{"formula": "initially clean TiN(100) with 22.4 F atoms added per nm²", "case": "recoil ejection of F from the surface, outward normal impulse on an outermost fluorine atom bound to 1 surface titanium atom, recoil energy 5.929 eV, one trajectory in a 0.71 nm² simulation cell at 0 K", "xc": "r²SCAN molecular dynamics", "force pulling the F atom back toward the surface at 7.34 fs [eV/Å]": 4.19, "force pulling the F atom back toward the surface at 16.66 fs [eV/Å]": 2.89, "force pulling the F atom back toward the surface at 29.38 fs [eV/Å]": 1.39, "force pulling the F atom back toward the surface at 42.86 fs [eV/Å]": 0.53, "force pulling the F atom back toward the surface at 59.7 fs [eV/Å]": 0.20}